crystal; symmetry; case; method; result; experimental value
TiIn3N4; Pm-3m, No. 221; -; DFT-PBE; "crystal density 7.545 g/cm³; mean nearest-neighbour distance 2.311 Å; unit-cell parameter a 4.621 Å; average In-site bond length (6 nearest neighbors) 2.311 Å"; -
Pb4CGe3; Amm2, No. 38; -; DFT-PBEsol; "crystal density 7.833 g/cm³; mean nearest-neighbour distance 2.523 Å; unit-cell parameter a 4.264 Å; lattice constant b 8.621 Å; lattice parameter c 12.21 Å; mean first-shell distance at the Pb site 2.540 Å"; -
WVO4; Cmmm, No. 65; spins antiparallel between neighbouring (001) planes; DFT-PBE; "crystal density 7.659 g/cm³; mean nearest-neighbour distance 1.962 Å"; -
LiAlHf2O6; Pmm2, No. 25; -; DFT-r2SCAN; "crystal density 6.461 g/cm³; mean nearest-neighbour distance 1.959 Å; unit-cell parameter a 3.417 Å; lattice constant b 9.183 Å; lattice parameter c 3.987 Å; average Hf-site bond length (4 nearest neighbors) 2.009 Å"; -
LiAgO; P4/mmm, No. 123; -; DFT-PBEsol; "crystal density 6.196 g/cm³; mean nearest-neighbour distance 2.062 Å; unit-cell parameter a 2.913 Å; lattice parameter c 4.132 Å; average O-site bond length (9 nearest neighbors) 2.345 Å"; -
Rh2CoPtAl4; Cmmm, No. 65; -; DFT-r2SCAN; "crystal density 8.978 g/cm³; mean nearest-neighbour distance 2.541 Å; unit-cell parameter a 5.923 Å; lattice constant b 11.84 Å; lattice parameter c 2.995 Å; average Rh-site bond length (14 nearest neighbors) 2.752 Å"; -
Al3Sb; I4/mmm, No. 139; -; DFT-PBEsol; "crystal density 4.349 g/cm³; mean nearest-neighbour distance 2.927 Å; unit-cell parameter a 4.139 Å; lattice parameter c 9.034 Å; average Sb-site bond length (12 nearest neighbors) 3.018 Å"; -
FeMn2Ni; P4/mmm, No. 123; -; DFT (LDA); "crystal density 9.420 g/cm³; mean nearest-neighbour distance 2.391 Å; unit-cell parameter a 3.381 Å; lattice parameter c 3.460 Å; average Mn-site bond length (12 nearest neighbors) 2.410 Å"; -
ordered Ba0.5Ca0.5F2; R-3m, No. 166; -; DFT-PBEsol; "crystal density 4.282 g/cm³; mean nearest-neighbour distance 2.407 Å; unit-cell parameter a 4.130 Å; lattice parameter c 19.96 Å; average Ba-site bond length (8 nearest neighbors) 2.613 Å"; -
MoRuSi; F-43m, No. 216; -; DFT-PBEsol; "crystal density 7.852 g/cm³; mean nearest-neighbour distance 2.491 Å; unit-cell parameter a 5.753 Å; average Ru-site bond length (8 nearest neighbors) 2.491 Å"; -
CoFe; Pm-3m, No. 221; -; DFT-PBEsol; "crystal density 8.709 g/cm³; mean nearest-neighbour distance 2.422 Å; unit-cell parameter a 2.797 Å; d_min(Co–any atom) 2.422 Å"; density 8.23 g/cm³ (wairauite, calculated from X-ray cell), a = 2.86 Å (wairauite)
Zn3Bi2S2Cl8; C2/m, No. 12; -; r2SCAN+D3(BJ); "crystal density 4.505 g/cm³; mean nearest-neighbour distance 2.535 Å; unit-cell parameter a 12.35 Å; lattice constant b 7.204 Å; lattice parameter c 8.984 Å; lattice angle β of the conventional cell 117.5 degrees"; -